Compound  Symmetry  Method  Result
PbZnTe$_{2}$  P$\bar{4}$m2  EV93  computed minimum vertical band gap 1.305 eV
KIrS2  P-3m1  PBEsol0  computed minimum vertical band gap 3.190 eV; Hill shear modulus 46.47 GPa; VRH Young's modulus 117.8 GPa; c$_{11}$ 183.3 GPa; c$_{12}$ 64.13 GPa; c$_{13}$ 41.42 GPa